Simulation summary

Crystal; Symmetry; Case; Theory; Result
MnFe2In; P4/mmm; -; DFT (LDA); "volumetric magnetocrystalline anisotropy Kmc (positive for easy axis, negative for easy plane) 0.251 MJ/m³; local orbital moment on the most magnetic species 0.023 μB; Hill-averaged Poisson ratio 0.321"
BaCuPS4; I-4; +1.5% biaxial strain in the (001) plane; DFT-HSE06; "a-axis length 6.906 Å; lattice parameter c 7.862 Å; density 3.189 g/cm³; mean nearest-neighbour distance 2.245 Å; shortest S–neighbor distance in the first coordination shell 2.051 Å; maximum first-shell bond length around sulfur 2.327 Å"
TlMnBr3; Pm-3m; -; DFT-PBEsol; "hole effective mass mh* harmonically averaged over directions 0.705 m₀; highest spin moment of any atom 4.219 μB"
Ba2AgLiTe2F2; P-4m2; -; DFT-r2SCAN; effective mass of electrons 0.33 m₀